Ca2Mg9Sr (R-3m, no. 166), neutral Sr-on-Mg antisite (SrMg) (site 2 of 3), supercell of 48 atoms | r2SCAN meta-GGA | average outward breathing displacement of the defect's nearest neighbours 0.181 angstrom | greatest distance moved by any host atom 0.213 angstrom
InPdTi (P63/mmc, no. 194), neutral N at an interstitial site (N_i), supercell of 36 atoms | DFT (PBEsol) | electronic density of states near the Fermi level (within about 0.4 eV) 0.672 states/eV per atom